PET-MAD-S 1.6 (machine-learned potential) gives SbNbC2 (space group P63mc) (remark: doubtful: it relaxed to a cell whose proportions differ from the given one's by over 8%) a formation energy of 0.6 eV/atom.

MACE-MPA-0 (machine-learned potential) gives Cd4S2SeTe (space group P4mm) (remark: doubtful: it includes the strain energy of another functional's geometry) a formation energy of -0.4 eV/atom.

DFT-PBEsol gives 6H-GeC (space group No. 186) (input structure in space group P63mc) a formation energy of 0.4 eV/atom.

DFT-PBEsol gives PbSi2N4 (space group No. 122) (remark: doubtful: it includes the strain energy of another functional's geometry) a formation energy of -0.3 eV/atom.

DFT (LDA) gives ordered W0.5Mo0.5SeTe (space group No. 187) (remark: doubtful: it includes the strain energy of another functional's geometry) a formation energy of -0.3 eV/atom.

optB88-vdW predicts that Mo3CB2 (space group No. 38) has a formation energy of -0.1 eV/atom.

PBEsol+SOC predicts that GeSi3C4 (space group P3m1) (remark: doubtful: it includes the strain energy of another functional's geometry) has a formation energy of -0.1 eV/atom.

PET-OMat-S (machine-learned potential) gives Nb2Ru3Ag (space group No. 166) a formation energy of 0.2 eV/atom.

PET-OMat-S (machine-learned potential) gives ordered Mg0.5Cd0.5S0.625Se0.375 (space group No. 160) a formation energy of -1.0 eV/atom.

PET-OMAD-S+D3(BJ) (machine-learned potential) gives ordered CaCl1.5Br0.5 (space group No. 187) a formation energy of -2.3 eV/atom.

WC gives a free-standing 2D crystal of GaCl3 (remark: doubtful: it includes the strain energy of another functional's geometry) a formation energy of -1.1 eV/atom.

PBE+D3(BJ) predicts that Ga4N3P (space group No. 25) has a formation energy of 0.1 eV/atom.

DFT-PBEsol gives LiCo6B4 (space group P-6m2) (remark: doubtful) a formation energy of -0.3 eV/atom.

PET-OMat-S (machine-learned potential) gives ordered PtNiGe0.5Si1.5 (space group No. 6) a formation energy of -0.5 eV/atom.

DFT (LDA) gives GaVO2Se2 (space group No. 187) (remark: doubtful: it includes the strain energy of another functional's geometry) a formation energy of -1.1 eV/atom.

DFT-PBEsol predicts that Sn3SiC4 (space group Amm2) (Imm2 order) (remark: doubtful: it includes the strain energy of another functional's geometry) has a formation energy of 0.6 eV/atom.

DFT (LDA) gives NiSiAs (space group No. 216) a formation energy of -0.2 eV/atom.

RPBE predicts that Cs2ZrF4Br2 (space group P4/mmm) (remark: doubtful: it includes the strain energy of another functional's geometry) has a formation energy of -2.4 eV/atom.

DFT (LDA) predicts that Ge2SbInTe5 (space group No. 156) has a formation energy of -0.1 eV/atom.

DFT-PBEsol gives In2AlP2As (space group No. 156) a formation energy of -0.3 eV/atom.

DFT-PBE gives KLuHf2O6 (space group No. 25) (remark: doubtful: it includes the strain energy of another functional's geometry) a formation energy of -3.2 eV/atom.

PBE+U predicts that RbLaVO4 (space group No. 129) has a formation energy of -2.9 eV/atom.

DFT-PBEsol gives NbW4MoC6 (space group No. 187) a formation energy of -0.2 eV/atom.

PBE+D3(BJ) gives In3B5N8 (space group No. 156) a formation energy of 0.2 eV/atom.